monoclinic ordered TiTa₀.₅Nb₀.₅O₄ (Pm), +1.6% biaxial strain parallel to (100) by PBEsol (remark: doubtful) → density of electronic states g(E) within roughly 0.4 eV on either side of the Fermi level 0.493 states/eV per atom
monoclinic Ge₃Si₃C (Cm), -1% axial strain in the [001] direction by GFN1-xTB (tight binding) → density of electronic states g(E) within roughly 0.4 eV on either side of the Fermi level 0.092 states/eV per atom